Computed values

Task: estimate the the Boltzmann equation for a metal (on r2SCAN's electron-phonon coupling, with PBEsol's spin-orbit correction) result for AuCu3-type YPt₃.
Answer: electron MFP at 300 K 9.2 nm, electron-phonon resistivity ρ_e-ph at T = 300 K 17.54 uOhm cm, r2SCAN resistivity of a square wire of width 8 nm at 300 K, including any spin-orbit correction 29.2 uOhm cm, Drude momentum relaxation time of electrons at 300 K in r2SCAN, with any spin-orbit coupling correction included 13.3 fs, r2SCAN electrical resistivity anisotropy ratio (max/min, including any SOC correction) 1.00 and ρ_ph(300 K) along the best-conducting direction (r2SCAN, SOC-corrected where applicable) 17.54 uOhm cm